DFT results

With ωB97M-V/C-PCM//B3LYP-D4, we obtain for the aqueous cleavage of the Ge-Si bond of Ge(SiH3)2(OH)-SiH3 (a cluster model of SiGe) by HF2⁻ with NH4⁺ (3 further explicit waters, etchant at 1 mol/L, its parts already together, direct path with no adduct) (remark: this method missed its lab check; the change with temperature is unreliable; ωB97M-V's barriers for Ge and SiGe are far above those from measured etch rates) a log10 k (Eyring, per bond, k in s⁻¹, 80 °C, 1 M preassociated etchant) of -11.9.
With r2SCAN+rVV10, we obtain for the reaction AlCl3 → AlCl2* + Cl* (dissociative adsorption) on bare monoclinic HfO2(-111) (1.31 nm² cell) a slab HOMO energy vs. vacuum before reaction of -6.86 eV, an energy of the slab's lowest unoccupied state relative to the vacuum level before reaction of -2.34 eV and a Δμ (outward, per cell), adsorbed products minus pre-step surface of -0.40 e Å.